When a boron-on-carbon substitution (BC) in Ti2GaC [R3m] (1/7 substitution) is calculated with DFT (r2SCAN), the lattice constant a is 3.072 Å, the lattice constant c is 20.24 Å, the mean distance from the doped site to its 6 nearest neighbours is 2.158 Å and the change in volume per atom is 1.081 %.

When the (110) Ru2PtCuAl2 surface [P4/mmm] (6.4 Å thick layer) is calculated with hybrid DFT (HSE06) (remark: doubtful: it includes the strain energy of another functional's geometry), the surface energy is 2.00 J/m².

We ran DFT (LDA) on the (11-20) ordered Cd0.25Hg0.75S0.5Te0.5 surface [R3m] (4.4 Å thick layer) and found that its electron affinity is 4.10 eV.

When Nb4NiPt [P4mm] is calculated with DFT (LDA), the density of states within about 0.4 eV of the Fermi level is 0.889 states/eV per atom.

We ran DFT (r2SCAN) on a boron-on-carbon substitution (BC) (site 2 of 7) in TiHf5NbC7 [Cm] (1/21 substitution) and found that its lattice constant a is 5.623 Å, its lattice constant b is 3.246 Å, its lattice constant c is 18.55 Å, its mean distance from the doped site to its 6 nearest neighbours is 2.312 Å and its change in volume per atom is 0.477 %.

We ran DFT (r2SCAN) on neutral interstitial oxygen (O_i) in Ba2SrV2O8 [R-3m] (26 atoms per supercell, pure elements as reference) and found that its formation energy is 3.35 eV.

We ran DFT (r2SCAN) on substitutional scandium (ScSb) in rhombohedral antimony (x_Sc = 3.12%) and found that its density of states within about 0.4 eV of the Fermi level is 0.185 states/eV per atom.

We ran DFT (LDA) on Na2LiRhH6 [Fm-3m] and found that its calculated widest gap near the Fermi level is 2.923 eV and its calculated gap between filled and empty levels is 2.923 eV.

When a thin (0001)-oriented layer of NbAu4 (~12 Å slab cut parallel to {111} of the cubic parent structure, with Ni occupying the outermost Au sites) is calculated with WC, the calculated band gap is 0.00 eV.

We ran SevenNet-0 (machine-learned potential) on NaHf2ZrO6 [Cm] and found that its elastic Debye temperature is 358.4 K.

We ran DFT (r2SCAN) on a neutral missing palladium atom (VPd) (next to 10 Pd and 2 Y) in YPd7 [Fm-3m] (cell size N_atoms = 32) and found that its mean outward shift of the defect site's first shell of neighbours is -0.041 Å and its largest shift of a host atom is 0.197 Å.

When the (110) surface of FeCo4Al5 [P4/mmm] (4.0 Å film) is calculated with hybrid DFT (HSE06), the net magnetic moment is 0.88 μB per atom.

We ran DFT (r2SCAN) on neutral interstitial tantalum (Ta_i) in ordered Ta1.75Nb0.25N [P3m1] (cell size N_atoms = 48) and found that its density of states within about 0.4 eV of the Fermi level is 0.430 states/eV per atom.

We ran DFT (LDA) on the (100) YRuZn2 surface [I4/mmm] (8.0 Å thick layer) and found that its work function is 3.87 eV.

We ran DFT (PBEsol) on the (110) CoPtNi2Al2 surface [P4mm] (4.0 Å thick layer) and found that its mean distance to the nearest neighbour is 2.413 Å, its distance between the film's outermost nuclei is 2.427 Å and its shortest distance between two atoms is 2.378 Å.

When MgCdZnSeS2 [C2] is calculated with PET-OMat-S (machine-learned potential), the shear modulus (Hill average) is 21.23 GPa, the Young's modulus (Hill average) is 56.37 GPa, the highest zone-centre vibration of the computed cell is 342.6 cm⁻¹, the energy of mixing from MgCdZnS3 and MgCdZnSe3 in the Imm2 structure is 1.206 meV/atom, the Poisson's ratio (Hill average) is 0.327 and the longitudinal speed of sound in a polycrystal is 4.579 km/s.

When the (100) Ni6SiS2 surface [I4mm] (5.2 Å thick layer) is calculated with DFT (r2SCAN), the work function is 4.83 eV.

We ran DFT (r2SCAN) on Mg substituting for Zn in ZnIn7 [Fm-3m] (1 in 4) and found that its substitution energy is -0.72 eV.

We ran DFT (r2SCAN) on Fe substituting for Cu in PtCu3 [Pm-3m] (1 in 24) and found that its density of states within about 0.4 eV of the Fermi level is 0.400 states/eV per atom, its spin polarisation near the Fermi level is -13.55 %, its net spin moment of the cell is 4.292 μB and its largest spin moment on one atom is 3.473 μB.

When an arsenic-on-selenium substitution (AsSe) (site 1 of 3) in Be2ZnSe3 [Cc] (1/18 substitution) is calculated with DFT (PBEsol), the substitution energy is 2.32 eV.

When the (010) surface of Sc3GaAlN5 [Imm2] (8.8 Å film) is calculated with DFT (r2SCAN), the ionization potential is 4.13 eV.

We ran GAM on the (110) MgGa2GeO6 surface [C2/c] (12.9 Å thick layer) and found that its electron affinity is 4.76 eV.

We ran DFT (r2SCAN) on a barium-on-cesium substitution (BaCs) in Cs2PdF4 [P4/mmm] (1/8 substitution) and found that its lattice constant c is 3.924 Å, its mean distance from the doped site to its 8 nearest neighbours is 2.716 Å and its change in volume per atom is -3.473 %.

We ran DFT (r2SCAN) on the (100) Cu8P surface [I4/mmm] (3.8 Å thick layer) (remark: doubtful) and found that its work function is 4.19 eV.